Simulation summary

1. CuAu-ordered GaAlAs₂, silver interstitial defect, an ordered alloy: DD-RSH-CAM distance from the Ag atom to its nearest neighbour, Ga (charge +1) 2.60 Å